First-principles data

rhombohedral GaInZnO4 [R3m, #160], Sb(Zn), best-case growth conditions for incorporation, μ_Sb = 0 eV and μ_Zn = -0.92 eV with the elemental standard states as zero; r2SCAN with HSE06 band edges + a hydrogenic model with r2SCAN's band mass (remark: not checked against measurements); formation energy (charge 0, Fermi level at VBM) 1.77 eV
monoclinic Al7InN8 [Cm, #8], B(Al), ordered alloy, 4-fold N-coordinated 4b site, mean host bond length 1.89 Å, μ(B) = -2.55 eV and μ(Al) = -3.06 eV with respect to the elements; r2SCAN with HSE06 band edges (remark: not checked against measurements); formation energy (charge +3, Fermi level at VBM) 1.42 eV; formation energy (charge +2, Fermi level at VBM) 1.82 eV; formation energy (charge +1, Fermi level at VBM) 1.09 eV; formation energy (charge 0, Fermi level at VBM) 2.07 eV; defect formation energy E^f for a mid-gap Fermi level 2.07 eV